KLiMgO2 (C2/m) | SOGGA | calculated widest gap near the Fermi level 3.435 eV | calculated gap between filled and empty levels 3.435 eV
CsF₅Pd₂ (C2/m, No. 12), neutral Heᵢ, simulation box of 32 atoms | PBEsol (remark: doubtful: it relaxed to a cell whose proportions differ from the given one's by over 8%) | density of states within about 0.4 eV of the Fermi level 0.406 states/eV per atom
Hf₂S₅SeTi, nanosheet | r²SCAN | electron affinity 5.53 eV
AgAu₆Sr₂Zn (C2/m, No. 12), neutral V_Sr, simulation box of 30 atoms | HISS | density of states within about 0.4 eV of the Fermi level 0.288 states/eV per atom
Sb₃Sr₄ (I4̄3d, No. 220) | r²SCAN | lattice constant a 10.00 Å
CoS2Cl2 (C2/m) | r²SCAN (remark: doubtful) | electron effective mass 0.79 m_e
AlMo₅PtRu (Pmm2, No. 25), Ag_Pt, 1/4 substitution | HSE06 | density of states within about 0.4 eV of the Fermi level 0.433 states/eV per atom
rhombohedral Sb (R-3m) | AM05 (remark: doubtful: the k-mesh, or the interpolation on it, may be too coarse) | density of states within about 0.4 eV of the Fermi level 0.160 states/eV per atom